Task: estimate the r2SCAN result for HfCuZn [Immm].
Answer: absorption of a small sphere in water (400 to 700 nm) 17 μm²/μm³ and absorption of a small sphere in water (700 to 1350 nm) 5.9 μm²/μm³

Q: What does r2SCAN give for GaTc3O12 [R3c]?
A: The volume is 18 Å³/atom.

Task: estimate the r2SCAN result for orthorhombic Sc2Mg [Cmcm].
Answer: states at the Fermi level 0.88 per eV per atom

Task: estimate the HSE06 result for AlGeI [Cmcm].
Answer: computed least direct gap 0.99 eV, computed band gap with spin-orbit coupling 0.97 eV and computed least direct gap with spin-orbit coupling 0.97 eV

Task: estimate the r2SCAN result for orthorhombic CaMg14Si [Amm2].
Answer: interband ε2 (3 eV) 4.3 and interband ε2 (5 eV) 1.1

Q: What does r2SCAN give for tetragonal La2FeNi3As4 [P-4m2]?
A: The largest spin moment within a sphere is 2.69 μB.

Q: What does r²SCAN+rVV10 give for monoclinic IrClF4 [P21]?
A: The formation energy is -1.4 eV/atom.

Q: What does r²SCAN+rVV10 give for orthorhombic Ba3CaSe4 [Cmmm]?
A: The gap slope with pressure is -47.8 meV/GPa, the computed gap slope with log volume is 2.05 eV, the computed least direct gap slope with log volume is 2.01 eV and the hydrostatic bulk modulus is 43.0 GPa.

Task: estimate the r2SCAN result for monoclinic GdBO3 (gadolinium orthoborate) [C2/c].
Answer: formation energy -3.3 eV/atom

Q: What does r²SCAN+rVV10 give for trigonal CsTlCeCl6 [P-31c]?
A: The electrons per atom (filled shells, Cs 5p) is 6.0, the band centre from the valence band top (filled shells, Cs 5p) is -6.10 eV, the electrons per atom (filled shells, Tl 6s) is 2.0, the band centre from the valence band top (filled shells, Tl 6s) is -2.40 eV, the electrons per atom (filled shells, Tl 6p) is 0.7 and the electrons per atom (filled shells, Ce 5d) is 2.0.

Q: What does r2SCAN give for monoclinic CaBi2RhO6 [P21/c]?
A: The electrons per atom (filled shells, Bi 6s) is 1.7, the band centre from the Fermi level (filled shells, Bi 6s) is -9.30 eV, the electrons per atom (filled shells, Bi 6p) is 1.4, the band centre from the Fermi level (filled shells, Bi 6p) is -4.34 eV, the electrons per atom (filled shells, Rh 4d) is 7.0 and the band centre from the Fermi level (filled shells, Rh 4d) is -3.21 eV.

Q: What does r²SCAN+U give for RbV2MoO8 [P-1]?
A: The electrons per atom (filled shells, Rb 4p) is 6.0, the band centre from the valence band top (filled shells, Rb 4p) is -9.32 eV, the electrons per atom (filled shells, V 3d) is 2.9, the band centre from the valence band top (filled shells, V 3d) is -4.12 eV, the electrons per atom (filled shells, Mo 4d) is 3.4 and the band centre from the valence band top (filled shells, Mo 4d) is -4.87 eV.